Computed values

triclinic Cd₂As₂O₇ [P1̄, #2]
functional: PBEsol
me*: 0.27 mₑ

HfZr2Se6 [P-31c], +2% biaxial strain in the (0001) plane
functional: HLE17
me*: 0.73 mₑ

monoclinic Pb₂Sn₆Se₇S [Cm, #8]
functional: PBEsol
remark: doubtful: the gap is so narrow that the bands may be inverted
me*: 0.18 mₑ

tetragonal Tl₂SeCl₄Br₂ [I4/mmm, #139]
functional: PBEsol
me*: 0.43 mₑ